Task: estimate the r2SCAN+rVV10 result for Pbcn V2C(110) on Fm-3m SrS(100).
Answer: minimum atom–atom distance between film and substrate 2.34 angstrom and interface dipole Δ 0.855 eV

Q: What does r2SCAN meta-GGA give for a Ba₃Al/hafnium silicate stack (remark: a learned potential made the glass)?
A: The work function of the metal surface exposed by separating the interface is 2.28 eV.

Q: What does r2SCAN+rVV10 give for Fm-3m MgO(100) on R-3m LiRhO2(0001), fit 2?
A: The W_sep is 0.893 J/m2, the minimum atom–atom distance between film and substrate is 1.82 angstrom and the interface dipole Δ is 0.799 eV.

Q: What does r2SCAN+rVV10 give for Y(0001) on LiF(001) (rock salt structure)?
A: The film–substrate separation is 2.68 angstrom.

Q: What does r2SCAN meta-GGA give for Ta3N (P6322)?
A: The ΔHf is -0.7 eV atom⁻¹.

Q: What does r2SCAN+rVV10 give for trigonal magnesium bromide (0001) deposited on chalcopyrite silver gallium telluride (101)?
A: The W_sep is 0.152 J/m2, the minimum atom–atom distance between film and substrate is 3.66 angstrom and the interface dipole Δ is -0.116 eV.

Task: estimate the r2SCAN+rVV10 result for cubic LaNi₂(110) deposited on B3 aluminum antimonide (110) (remark: this method failed a lab check: work of separation).
Answer: W_sep 2.15 J/m2

Task: estimate the r2SCAN+rVV10 with HSE06 band edges result for tin monoxide monolayer on a scandium(0001) electrode (remark: this method failed a lab check: a barrier's change between two contacts, against spectra).
Answer: Schottky barrier Φn 1.63 eV and Schottky barrier Φp 2.36 eV

Task: estimate the r2SCAN+rVV10 with HSE06 band edges result for Pm-3m KMgF3(100) on P42/mnm MgF2(110).
Answer: barrier height for holes going from the film to the substrate -0.224 eV and barrier height for electrons going from the substrate to the film -0.0581 eV

Task: estimate the r2SCAN meta-GGA result for HfTa₃Ni₃Al₅ (Cm).
Answer: ΔHf -0.5 eV atom⁻¹

Task: estimate the r2SCAN+rVV10 result for bilayer TiCl2 (remark: this method failed a lab check: normal stiffness).
Answer: out-of-plane interlayer force constant per unit area 45.7 GPa/nm

Task: estimate the r2SCAN+rVV10 with HSE06 band edges result for face-centered cubic platinum(111)/hexagonal lanthanum fluoride selenide (0001) (remark: this method failed a lab check: a barrier's change between two metals on one substrate).
Answer: Schottky barrier Φn 0.730 eV and Schottky barrier Φp 1.72 eV

Q: What does RPBE give for Fe5Co4Al (P4/mmm) (compare: mixture)?
A: The volume V from the Hammer–Hansen–Nørskov functional (RPBE) is 11.99 A^3/atom, the RPBE formation energy is -0.136 eV atom⁻¹ and the largest magnetic moment on any atom in GGA-RPBE is 2.87 μ_B.

Q: What does r2SCAN+rVV10 give for rhombohedral alumina(0001) deposited on rhombohedral Y₆WO₁₂(101̄1)?
A: The W_sep is 2.39 J/m2, the minimum atom–atom distance between film and substrate is 1.73 angstrom and the interface dipole Δ is 1.33 eV.

Q: What does r2SCAN+rVV10 give for 1L-molybdenum ditelluride/1L-MoSSe?
A: The adhesion energy is 17.3 meV Å⁻², the interfacial distance is 3.74 angstrom and the interface dipole Δ is -0.0164 eV.

Q: What does r2SCAN+rVV10 give for trigonal silica(101̄0) deposited on t-ZrO₂(100)?
A: The W_sep is 2.43 J/m2, the minimum atom–atom distance between film and substrate is 1.61 angstrom and the interface dipole Δ is 2.10 eV.

Q: What does r2SCAN+rVV10 give for cubic potassium oxide (110) deposited on tetragonal strontium peroxide (001)?
A: The W_sep is 0.591 J/m2, the minimum atom–atom distance between film and substrate is 2.43 angstrom and the interface dipole Δ is -1.61 eV.

Q: What does r2SCAN+rVV10 give for rhombohedral PdCoO₂(011̄2) deposited on cubic zinc ferrite (110)?
A: The minimum atom–atom distance between film and substrate is 1.88 angstrom and the interface dipole Δ is -0.312 eV.

Task: estimate the r2SCAN+rVV10 result for 3C-Ag(100) deposited on cubic zinc gallate (100) (remark: this method failed a lab check: work of separation).
Answer: W_sep 1.19 J/m2

Task: estimate the TASK result for ZnSiTeO₆ (P312).
Answer: calculated difference between the minimum direct gap and the fundamental gap with the TASK functional 0.27 eV

Q: What does r2SCAN+rVV10 give for D019 trititanium aluminide (101̄0) deposited on tetragonal manganese(II) fluoride (101)?
A: The minimum atom–atom distance between film and substrate is 1.96 angstrom.

Task: estimate the r2SCAN+rVV10 result for Fm-3m NaCl(100) on Pnma SrZnO2(001), fit 2.
Answer: W_sep 0.690 J/m2, minimum atom–atom distance between film and substrate 2.22 angstrom and interface dipole Δ -0.747 eV

Task: estimate the r2SCAN+rVV10 result for fcc copper(111) deposited on tetragonal magnesium fluoride (110).
Answer: minimum atom–atom distance between film and substrate 2.11 angstrom and interface dipole Δ 0.250 eV

Q: What does r2SCAN+rVV10 give for P-3m1 Ta2C(0001) on 4H SiC(0001)A (remark: this method failed a lab check: work of separation)?
A: The W_sep is 5.52 J/m2.